With SG4, we obtain for HfCuRhIn [F-43m] a V/N of 16.2 A^3/atom.

Calculations on ScGe2 [Cmcm] (-1% biaxial strain in the (001) plane) with r2SCAN+D3(BJ) yield an electronic density of states near the Fermi level (within about 0.2 eV) of 0.354 states/eV per atom, an energy relative to the unstrained structure of 1.942 meV per atom and an average in-plane stress (tensile positive) of -1.760 GPa.

With r2SCAN, we obtain for RbK2TlBr4 [P2/m] (on the lattice of RbK2TlCl4) (remark: without LO-TO splitting) a top zone-centre optical mode of 166 cm-1.

Calculations on ZrSi [Fm-3m] with r2SCAN yield a density of 5.024 g/cc, a nearest-neighbor distance averaged over all atoms of 2.702 angstrom, an a-axis lattice constant of 5.403 angstrom and a ⟨d⟩ from the Si site to its 6 NNs of 2.702 angstrom. When ZrSi (B27 orthorhombic, Pnma) is measured, the density is 5.56 g/cm³.

With HSE06, we obtain for Ti3GaB [Cmcm] a theoretical energy gap of 0.00 eV.

With PET-OMAD-S (machine-learned potential), we obtain for Sr2RhAg [P4/mmm] a bulk modulus B of 43 GPa.

With MACE-MPA-0 (machine-learned potential), we obtain for CdPtSn2O6 [Cmmm] (+1.5% uniaxial strain along [001]) (remark: without LO-TO splitting) a top zone-centre optical mode of 626 cm-1.

With r2SCAN, we obtain for Sr2Au [Fm-3m] (on the lattice of Ba2Au) an electronic density of states near the Fermi level (within about 0.2 eV) of 1.036 states/eV per atom, an average band velocity magnitude at EF of 3.668 10⁵ m/s, an orientationally averaged unscreened plasma frequency of 3.312 eV and a direction-averaged ρλ of 20.34 10⁻¹⁶ Ω m².

With PBEsol, we obtain for Mg2TiSn [P4/mmm] a bulk modulus B of 73 GPa.

Calculations on AuCuF6 [R-3] with PBEsol (remark: doubtful: the gap is so narrow that the bands may be crossed or inverted) yield a theoretical smallest direct gap of 0.334 eV.

With r2SCAN0, we obtain for ordered GaAs0.8Sb0.2 [I-4m2] a theoretical energy gap of 1.91 eV.

With PBEsol, we obtain for Pd3Cu [I4/mmm] (remark: doubtful: the average over energy may be far from the value at the Fermi level itself, and can even change the other way) an electronic density of states near the Fermi level (within about 0.2 eV) of 1.363 states/eV per atom.